We ran HSE06 on RbKMgSnS4 (I222) and found that its calculated min. direct gap is 3.58 eV and its calculated E_gap with SO coupling is 3.56 eV. When alpha-NaFeO2-type SrHfN2 is calculated with HSE06, the calculated min. direct gap is 1.86 eV and the calculated E_gap with SO coupling is 1.13 eV. When K2W4O13 (P-3) is calculated with HSE06, the calculated min. direct gap is 3.83 eV. When K2SrO2 (P-3m1) is calculated with HSE06, the calculated min. direct gap is 3.49 eV. We ran HSE06 on Ga3BAs4 (Pmn2_1) and found that its calculated min. direct gap is 1.43 eV and its calculated E_gap with SO coupling is 1.36 eV. We ran HSE06 on CuHgZn2InS5 (P1) and found that its calculated min. direct gap is 1.51 eV and its calculated E_gap with SO coupling is 1.51 eV. When La6Bi8O21 (lanthanum bismuth oxide) (C2/m) is calculated with HSE06, the calculated min. direct gap is 3.34 eV. We ran HSE06 on Cd3TeSe2 (Fdd2) and found that its calculated min. direct gap is 1.44 eV.